Calculated properties

[PET-OMat-S (machine-learned potential)] NiCu (space group Cmmm), at 9 GPa: volume = 10.7 Å^3/atom